We ran PBEsol on Mg₂Sc₂Ni (space group Fmmm) and found that its volume is 20 Å³ per atom.